DFT results

[HSE06-D3(BJ)//r²SCAN+rVV10] amorphous SiO2 with 4.1 OH/nm², Mo(CO)6 adsorbed on a full inhibitor layer of bis(dimethylamino)dimethylsilane (bound by SiMe2(NMe2)2 + H* → SiC4H12N* + C2H7N; 2.1 per nm²), less one molecule per cell,, 1.45 nm² cell (remark: not checked against measurements; one patch of a glass that a learned potential made; the reference layer relaxed to a lower form; the slab has a lower form): adsorption energy for molecular (undissociated) adsorption, negative if favourable = -0.69 eV
[r²SCAN+rVV10] clean Ru(0001) surface, MoCl5 adsorbed on a full inhibitor layer of butylphosphonic acid (bound by BuPO3H2 → PC4H10O3* + ½ H2; 5.7 per nm²), less one molecule per cell,, 1.57 nm² cell (remark: not checked against measurements; the adsorbed precursor is ionized, so this holds only at about one per cell; the reference layer relaxed to a lower form): adsorption energy for molecular (undissociated) adsorption, negative if favourable = -1.94 eV
[optB88-vdW//r²SCAN+rVV10] clean W(110) surface, SiH2I2 adsorbed on a full inhibitor layer of butanethiol (bound by BuSH → C4H9* + S* + ½ H2; 2.7 per nm²), 1.48 nm² cell (remark: not checked against measurements): adsorption energy for molecular (undissociated) adsorption, negative if favourable = -0.72 eV
[optB88-vdW//r²SCAN+rVV10] amorphous Al2O3 with 7.2 OH/nm², bis(tert-butylimido)bis(dimethylamido)molybdenum adsorbed on a full inhibitor layer of ethanol (bound by EtOH + OH* → C2H5O* + H2O; 5.4 per nm²), less one molecule per cell,, 1.11 nm² cell (remark: not checked against measurements; crowded by its periodic images; one patch of a glass that a learned potential made; the slab has a lower form): adsorption energy for molecular (undissociated) adsorption, negative if favourable = -1.38 eV
[optB88-vdW//r²SCAN+rVV10] clean (100) surface of TiN, bis(ethylbenzene)molybdenum adsorbed on a full inhibitor layer of aniline (bound by aniline → C6H6N* + ½ H2; 4.5 per nm²), less one molecule per cell,, 1.78 nm² cell (remark: not checked against measurements; a structure isn't fully relaxed): adsorption energy for molecular (undissociated) adsorption, negative if favourable = -1.12 eV
[HSE06-D3(BJ)//r²SCAN+rVV10] amorphous HfO2 with 6.7 OH/nm², (cyclopentadienyl)tris(dimethylamido)hafnium adsorbed, 1.19 nm² cell (remark: not checked against measurements; includes a rearrangement of the surface; one patch of a glass that a learned potential made): adsorption energy for molecular (undissociated) adsorption, negative if favourable = -1.78 eV
[ωB97M-V//r²SCAN+rVV10] amorphous Si3N4 with 4.3 NH2 and 4.3 NH per nm², tricarbonyl(trimethylenemethane)ruthenium adsorbed on a full inhibitor layer of trichloro(propyl)silane (bound by Si(nPr)Cl3 + H* → SiC3H7Cl2* + HCl; 2.6 per nm²), 1.16 nm² cell (remark: not checked against measurements; one patch of a glass that a learned potential made; the slab has a lower form): adsorption energy for molecular (undissociated) adsorption, negative if favourable = -0.69 eV
[r²SCAN+rVV10] amorphous TiO2 with 4.1 OH/nm², MoO2Cl2 adsorbed on a full inhibitor layer of butanethiol (bound by BuSH + OH* → C4H9S* + H2O; 2.7 per nm²), 1.46 nm² cell (remark: not checked against measurements; one patch of a glass that a learned potential made): adsorption energy for molecular (undissociated) adsorption, negative if favourable = -1.31 eV